With r²SCAN+rVV10, we obtain for the reaction Hf(NEtMe)4 → C12H31HfN4* + H* (by C-H scission; Hf(NEtMe)4 = tetrakis(ethylmethylamido)hafnium) at a full inhibitor layer of butanal (bound by butanal → C4H7O* + ½ H2; 3.8 per nm²) on bare Ru(0001) (1.57 nm² cell) (remark: an unconfirmed saddle; the inhibitors move aside, over an unknown barrier) a Bader atomic charge of the Ru atom taking part in the reaction, at the transition state of 0.12 e, a Bader atomic charge of the C atom taking part in the reaction, at the transition state of -0.19 e and a Bader atomic charge of the H atom taking part in the reaction, at the transition state of -0.02 e.